DFT results

| formula | space group | system | method | remark | result |
|---|---|---|---|---|---|
| hafnium(IV) carbide (HfC) | Fm-3m | W in solid solution, chemical potentials bounded by the elemental phases or spontaneous vacancy formation, competing compounds not considered | RPBE on r2SCAN geometries | the same calculation in r2SCAN missed its lab check; this route is in doubt | equilibrium activation energy Q for diffusion via Hf vacancies in the Hf-rich limit, measured from its lowest-energy site 12.44 eV; equilibrium activation energy Q for diffusion via Hf vacancies in the C-rich limit, measured from its lowest-energy site 11.32 eV |
| hafnium(III) nitride (HfN) | Fm-3m | Pd in solid solution, chemical potentials bounded by the elemental phases or spontaneous vacancy formation, competing compounds not considered | PBEsol on r2SCAN geometries | the same calculation in r2SCAN missed its lab check | equilibrium activation energy Q for diffusion via Hf vacancies in the Hf-rich limit, measured from its lowest-energy site 5.65 eV; equilibrium activation energy Q for diffusion via N vacancies in the Hf-rich limit, measured from its lowest-energy site 3.35 eV; equilibrium activation energy Q for diffusion via Hf vacancies in the N-rich limit, measured from its lowest-energy site 3.04 eV; equilibrium activation energy Q for diffusion via N vacancies in the N-rich limit, measured from its lowest-energy site 8.32 eV |